crystal	symmetry	method	remark	ΔH_mix relative to KCu2BiCl6 (R-3) and KAg2BiCl6 (R-3) [meV/atom]
rhombohedral BiAgCuKCl6	R3, No. 146	hybrid DFT (HSE06)	doubtful: it includes the strain energy of another functional's geometry	-1.536